Calculated properties

compound & functional & remark & calculated band gap of the dielectric [eV] \\
\hline
amorphous Sc$_{0.6}$Hf$_{0.4}$O$_{1.7}$ in contact with GaN & dielectric-dependent PBE0 & a learned potential made the glass & 6.10 \\
amorphous Al$_{0.8}$B$_{0.2}$O$_{0.6}$N$_{0.6}$ in contact with GaN & dielectric-dependent PBE0 & a learned potential made the glass & 5.21 \\
amorphous Hf$_{0.6}$Al$_{0.4}$O$_{1.8}$ in contact with 4H-SiC & dielectric-dependent PBE0 & a learned potential made the glass & 6.58 \\
amorphous Si0.9Hf0.1O2 on GaN & dielectric-dependent PBE0 & a learned potential made the glass & 9.13 \\